Calculated properties

| formula | symmetry | case | method | remark | lowest stable charge [e] |
|---|---|---|---|---|---|
| rhombohedral molybdenum disulfide | - | silver atom occupying a molybdenum lattice site | DD-RSH-CAM | a lower state may be missing | -2 |
| ordered In0.25Al0.75As | P-43m, #215 | titanium interstitial defect, atomically ordered alloy | r2SCAN with HSE06 band edges | a lower state may be missing; a further charge may be stable | 0.00 |
| cubic Sc2O3 | Ia-3 | interstitial Pt | r2SCAN with HSE06 band edges | a further charge may be stable; a lower state may be missing; the guest may have taken a host atom's site | -2 |
| HfZrO4 | Cmmm | W on Hf's site | DD-RSH-CAM | a charge may not be stable; the carriers may be the host's own | -3 |
| ordered Ga0.125Al0.875N | Cm, #8 | phosphorus atom occupying a gallium lattice site, atomically ordered alloy | r2SCAN with HSE06 band edges | a further charge may be stable | -2 |
| rhombohedral bismuth telluride | R-3m, #166 | silicon atom occupying a tellurium lattice site, Wyckoff position 6c, coordinated by 3 Bi and 2 Te at 3.36 Å on average | DD-RSH-CAM | a further charge may be stable; this method missed its lab check | -2 |
| ferroelectric orthorhombic zirconia | - | chlorine interstitial defect | DD-RSH-CAM | a lower state may be missing; a further charge may be stable; the carriers may be the host's own; a charge may not be stable; this method missed its lab check | -4 |
| rhombohedral lanthanum aluminate | - | silver interstitial defect | r2SCAN with HSE06 band edges | a further charge may be stable; a lower state may be missing; the guest may have taken a host atom's site | -1 |
| PbZrO3 (lead zirconate) | Pbam, #55 | manganese atom occupying a zirconium lattice site | r2SCAN with HSE06 band edges | a further charge may be stable; this method missed its lab check | -2 |
| ordered In0.125Al0.875N | Cm, #8 | antimony atom occupying an indium lattice site, atomically ordered alloy | hybrid DFT (HSE06) | - | 0.00 |
| WO3 (tungsten trioxide) | P2_1/c, #14 | nitrogen atom occupying an oxygen lattice site, site 4e (2 × W, mean bond length 1.97 Å) | hybrid DFT (HSE06) | not checked against measurements | -1 |
| InAl3P4 | P-43m | Sb on In's site, an ordered alloy | r2SCAN with HSE06 band edges | a charge may not be stable | -1 |
| ferroelectric orthorhombic hafnium oxide | - | iridium atom occupying a hafnium lattice site | hybrid DFT (HSE06) | - | -5 |
| α-quartz GeO2 | P3121 | Rh on Ge's site | DD-RSH-CAM | a charge may not be stable; a further charge may be stable | -3 |
| In3AlAs4 | P-43m | Re on Al's site, an ordered alloy | r2SCAN+rVV10 with HSE06 band edges | - | 0.00 |
| rock-salt lead selenide | Fm-3m, #225 | chromium interstitial defect | hybrid DFT (HSE06) | a lower state may be missing; a further charge may be stable; this method missed its lab check | 0.00 |
| magnesium aluminate spinel | - | tantalum interstitial defect | DD-RSH-CAM | a lower state may be missing; a charge may not be stable; this method missed its lab check | -3 |
| zinc-blende cadmium telluride | - | chromium atom occupying a cadmium lattice site | hybrid DFT (HSE06) | this method missed its lab check | -1 |
| MgZn7Se8 | F-43m | Sn on Se's site, an ordered alloy, on the 16e site with 4 Zn neighbours at a mean 2.47 Å | r2SCAN with HSE06 band edges | a further charge may be stable; a charge may not be stable | -2 |
| InAlP2 | P-4m2 | Cr on Al's site | r2SCAN with HSE06 band edges | a charge may not be stable; this method missed its lab check | -2 |
| cubic Y2O3 | Ia-3 | Au on Y's site, on the 24d site with 6 O neighbours at a mean 2.28 Å | hybrid DFT (HSE06) | the carriers may be the host's own; a charge may not be stable; a further charge may be stable | -4 |